Computed values

The etch step (*O)3SiF + H(g) → (*O)2SiHF + *O• (H• breaking the Si-O back bond, from the Si side) on amorphous SiO2 with 4.1 F/nm² (Si site, starting bonds (Å): F 1.56, O 1.61, O 1.62, O 1.63, cell 1.45 nm²) was studied in transition-state theory on HSE06-D3(BJ)//r2SCAN+rVV10 (remark: this method missed its lab check on barriers; one patch of a glass that a learned potential made; one site of one small amorphous model; semilocal DFT tends to lower or remove radicals' barriers; the surface is metastable, as it has a lower form), where its common logarithm of the reaction frequency per free site in s⁻¹ at 25 °C, gas supplied at 1 Torr equals -40.0, its common logarithm of the reaction frequency per free site in s⁻¹ at 250 °C, gas supplied at 1 Torr equals -20.6 and its common logarithm of the reaction frequency per free site in s⁻¹ at 600 °C, gas supplied at 1 Torr equals -10.3.
The reaction Ge-H* + ZrCl4 → Ge-ZrCl3* + HCl (ligand exchange on a hydrogen-ended surface) on Ge(100)-(2×1), with one H on each dimer atom (1.28 nm² cell) was studied in transition-state theory on rev-vdW-DF2//r2SCAN+rVV10 (remark: not checked against measurements; the products lie above the transition state), where its log10 of the number of barrier crossings per second per free site from the gas at 1 Torr, 100 °C equals -10.2, its log10 of the number of barrier crossings per second per free site from the gas at 1 Torr, 200 °C equals -7.7, its log10 of the number of barrier crossings per second per free site from the gas at 1 Torr, 300 °C equals -6.0, its log10 of the number of barrier crossings per second per free site from the gas at 1 Torr, 400 °C equals -4.8, its log10 of the rate coefficient in s⁻¹ for crossing the barrier out of the adsorbed state at 100 °C equals -4.4 and its log10 of the rate coefficient in s⁻¹ for crossing the barrier out of the adsorbed state at 200 °C equals -0.7.
Within transition-state theory on rev-vdW-DF2//r2SCAN+rVV10, the reaction Si-H* + SiH3(NSi2H6) → Si-NSi2H6* + SiH4 (ligand's swap with surface hydrogen) on Si(100)-(2×1), with one H on each dimer atom (1.18 nm² cell) (remark: not checked against measurements) is found to have a log10 of the number of barrier crossings per second per free site from the gas at 1 Torr and 100 °C of -16.1, a log10 of the number of barrier crossings per second per free site from the gas at 1 Torr and 200 °C of -12.9, a log10 of the number of barrier crossings per second per free site from the gas at 1 Torr and 300 °C of -10.8, a log10 of the number of barrier crossings per second per free site from the gas at 1 Torr and 400 °C of -9.3, a common logarithm of the rate coefficient in s⁻¹ for reaction from the adsorbed state at T = 100 °C of -9.8 and a common logarithm of the rate coefficient in s⁻¹ for reaction from the adsorbed state at T = 200 °C of -5.4.
The reaction Si-N-H* + WF6 → Si-N-WF5* + HF (next cycle's ligand exchange; following N-H* + SiCl4 → N-SiCl3* + HCl and then N-SiCl3* + NH3 → N-SiCl2(NH2)* + HCl and then N-SiCl2(NH2)* + NH3 → N-SiCl(NH2)2* + HCl and then N-SiCl(NH2)2* + NH3 → N-Si(NH2)3* + HCl; the grafted Si is bonded to one NH of the surface) on β-Si3N4(0001) with 6.0 NH2 and 6.0 NH per nm² (1.50 nm² cell) was studied in transition-state theory on HSE06-D3(BJ)//r2SCAN+rVV10 (remark: r2SCAN+rVV10 missed its lab check on barriers), where its log10 of the number of barrier crossings per second per free site from the gas at 1 Torr and 100 °C equals -1.2, its log10 of the number of barrier crossings per second per free site from the gas at 1 Torr and 200 °C equals -1.1, its log10 of the number of barrier crossings per second per free site from the gas at 1 Torr and 300 °C equals -0.9, its log10 of the number of barrier crossings per second per free site from the gas at 1 Torr and 400 °C equals -0.9, its common logarithm of the rate coefficient in s⁻¹ for reaction from the adsorbed state at T = 100 °C equals -0.2 and its common logarithm of the rate coefficient in s⁻¹ for reaction from the adsorbed state at T = 200 °C equals 2.6.